Computed values

At the HSE06 level, SrCa2NAs [P4/mmm] shows a calculated min. direct gap of 1.060 eV and a directional harmonic mean hole mass ⟨1/m<sub>h</sub>*⟩⁻¹ of 0.220 m_e.